First-principles data

We ran r2SCAN + spin-orbit coupling on RuZn₃ [I4/mmm, No. 139] and found that its Ru orbital moment for magnetization along the c axis is 0.041 Bohr magnetons and its orbital moment of Ru for a-axis magnetisation is 0.031 Bohr magnetons.

We ran r2SCAN+U shifted to the HSE06 gap on LiAg₂MnCl₆ [P1, No. 1] and found that its α_dir(589 nm) is 6.7 per μm.

When a film of MoN (101̄0) on Cu₃NbS₄ (100) is calculated with r2SCAN+rVV10 (remark: this method failed a lab check: work of separation), the work of separation (WoS) is 0.52 J m-2.

When amorphous TiO₁.₇₁N₀.₁₉ deposited on GaN is calculated with r2SCAN with hybrid band edges (remark: a learned potential made the glass; this method missed its lab check), the valence-band offset ΔE_v (hole barrier) is 0.427 eV.

When WTcTe₄ [P1, No. 1] is calculated with r2SCAN+rVV10, the cell volume per atom is 26.0 Å^3/atom.

When ZnIrF₆ [P3̄1c, No. 163] is calculated with DFT (r2SCAN), the absolute local spin moment on Ir including SOC is 0.06 Bohr magnetons.

When the 197Au Mössbauer spectrum of BaAuScTe₃ [C2/m, No. 12] is calculated with r2SCAN+rVV10, the Mössbauer quadrupole splitting of gold is 0.88 mm/s, the electric field gradient V_zz at Au is 7.95 ×10²¹ V/m² and the η_Q(Au) is 0.50.

When BaAuZn₂P [I4mm, No. 107] is calculated with DFT (r2SCAN), the electric field gradient V_zz at Au is -9.94 ×10²¹ V/m² and the η_Q(Au) is 0.00.